Calculated properties

- initially bare Ru(0001), after adsorbing 15.9 O per nm², 0.76 nm² cell: r2SCAN+rVV10 (remark: from a provisional projection) mean O-Ru ICOHP (added O bonded to 3 Ru, in an hcp hollow) -3.59 eV, mean O-Ru bond order ICOBI (added O bonded to 3 Ru, in an hcp hollow) 0.49